Computed values

monoclinic ZrO₂(001) hydroxylated to 7.5 bridged OH groups/nm², surface Zr atom (bonded to 6 O, and to O of the adsorbate; 1.1 Å below the adsorbate-free surface's top heavy atom) beside reacted acetic acid (split into C2H3O2 (on Zr) and H (on O)), coverage 0.93 × 10¹⁴ cm⁻² / r2SCAN+rVV10 (remark: other products may be lower) / minimum Zr–O bond length: 2.07 angstrom / maximum Zr–O bond length: 2.26 angstrom / substrate–adsorbate bond distance d(Zr–O): 2.19 angstrom
extra Mo atom in ordinary-density amorphous SiO₂ built by bond switching, charge state +1, averaged over cells / HSE06 on r2SCAN geometries (remark: not checked against measurements; the glass is a bond-switching model) / activation barrier for moving 10 Å from the ground-state site: 0.72 eV
freestanding (110)-oriented tetragonal HfO₂ (P42/nmc) thin film with a thickness of 8 cation layers, indices based on a 3.6 × 3.6 × 5.2 Å unit cell, bare surfaces / HSE06 on r2SCAN+rVV10 geometries (remark: not checked against measurements; it may have no barrier to the lower form; only metastable; the k-mesh can miss a band edge) / electron affinity from the bulk band edge for the surface with the higher vacuum level: 2.69 eV / electron affinity measured from the bulk E_C to the lower of the two surface vacuum levels: 2.61 eV
rock salt AlN with Li on 8.33% of the cation sites and Si on 16.7% of the cation sites, stress-free, one quasi-random Al36Si8Li4N48 cell / r2SCAN+rVV10 (remark: not checked against measurements) / cell length a: 4.014 angstrom
Ru(0001) + 1/4 ML O (hcp hollows, 2×2), band of the C-C stretch of CH bonded to two C and Ru (mixed with the bend of CH bonded to two C and Ru; the highest in wavenumber of 4 such; 2 modes per cell) at the reacting site after the step RuCp2 → Ru(C5H5)* + C5H5*, cell area 1.0 nm² / rev-vdW-DF2 (remark: another conformer than in r2SCAN+rVV10; the product may have lower forms) / d_avg of the bonds involved in the stretching mode: 1.435 angstrom
hydroxylated α-cristobalite SiO₂(101) (single silanols, 4.9 OH/nm²), C atom (in C13H17Hf; bonded to H, 2 C and Hf; one of 8 alike) of the adsorbed product of the step O-H* + Hf(MeCp)2Me(OMe) → O-Hf(MeCp)2Me* + MeOH, coverage 0.61 × 10¹⁴ cm⁻² / HSE06 ΔSCF on r2SCAN+rVV10 geometries (remark: not checked against measurements; the product may have lower forms) / core-level C 1s binding-energy shift (relative to C bonded to H, 2 C and Hf in gaseous Hf(MeCp)2Me(OMe), a mean over 4 such atoms): 0.27 eV
Ni₃Si (trinickel silicide) in Pm3̄m, #221, Mg diffusion via vacancies, Ni-site substitutional–vacancy pair, vacancy also on the Ni site / RPBE on r2SCAN geometries (remark: not checked against measurements; an upper bound; activation energies built on it missed their lab check) / migration barrier in all three dimensions: 1.02 eV / highest saddle-point energy for solute jumps, relative to the most stable solute–vacancy pair: 0.29 eV
non-crystalline In-Ga oxide of metal composition In:Ga = 3:1, Ga atom (bonded to 4 O at 1.82 to 1.90 Å), pristine structure from quench run 5 / HSE06 on r2SCAN geometries (remark: such values missed their lab check; a learned potential made the glass) / ⁷¹Ga quadrupole coupling C_Q (eQV_zz/h): -10.4 MHz